DFT results

| Compound | Space group | Functional | Remark | Mixing energy relative to YAg₄In and YAu₄In in the F4̄3m structure [meV per atom] |
|---|---|---|---|---|
| YAgAu3In | R3m | PBE | doubtful: it includes the strain energy of another functional's geometry | -21.82 |